First-principles data

Task: estimate the r²SCAN+U result for Fe2CrO4 (Imma).
Answer: energy of the lowest non-ferromagnetic order relative to the ferromagnetic state -144 meV per magnetic atom

Q: What does DFT (r2SCAN) give for monoclinic Tl$_4$Cu$_2$Fe$_4$O$_9$ (C2)?
A: The energy of the lowest non-ferromagnetic order relative to the ferromagnetic state is -387 meV per magnetic atom.

Q: What does r²SCAN+rVV10 give for triclinic Fe(OH)Cl$_2$·H$_2$O (P1)?
A: The energy of the lowest non-ferromagnetic order relative to the ferromagnetic state is -122 meV per magnetic atom.

Q: What does r²SCAN+U+rVV10 give for KMnO2 (Pmc21, #26)?
A: The energy of the lowest non-ferromagnetic order relative to the ferromagnetic state is -48.8 meV per magnetic atom.